First-principles data

We ran r²SCAN+rVV10 on gibbsite ATH in P2$_{1}$/c and found that its electron mass (at 16° from the normal to the bc plane) is 0.49 m_e and its electron mass (across that direction) is 0.47 m_e. We ran r2SCAN on tetragonal K$_{3}$NpO$_{2}$F$_{5}$ in I4$_{1}$/amd and found that its sizes of spin moments (with spin-orbit coupling, Np) is 0.72 μB and its net spin moment (with spin-orbit coupling) is 0.91 μB per formula unit. We ran r²SCAN shifted to the HSE06 gap on monoclinic Li$_{2}$Pb(OH)$_{6}$ in P2$_{1}$/c and found that its refractive index at 589 nm (nearly perpendicular to the ab plane) is 1.71, its refractive index at 589 nm (along b) is 1.72 and its refractive index at 589 nm (at 6° from a) is 1.76. We ran r²SCAN+U on Rb2KMoF6 in Fm-3m and found that its site moments (Mo) is 1.73 μB and its site moments (F) is 0.03 μB.